DFT results

formula	case	method	remark	harmonic wavenumber of the guest with the glass held still (highest mode) [cm-1]	harmonic wavenumber of the guest with the glass held still (2nd highest mode) [cm-1]	harmonic wavenumber of the guest with the glass held still (3rd highest mode) [cm-1]	harmonic wavenumber of the guest with the glass held still (4th highest mode) [cm-1]	harmonic wavenumber of the guest with the glass held still (5th highest mode) [cm-1]	harmonic wavenumber of the guest with the glass held still (6th highest mode) [cm-1]
a-SiCN:H with 21 at.% H (modeled as Si₄₆N₃₂C₂₆H₂₈)	one triplet O2 molecule, energetically preferred site in one glass model, centered 2.54 Å from the nearest atom of the unperturbed network, closest approach O–H at 2.47 Å, guest at rest	r2SCAN+rVV10	the glass is a bond-switching model; the search can miss sites where the gas takes an electron or reacts; for the intact gas, which may also react with the glass	1610	80	60	60	40	30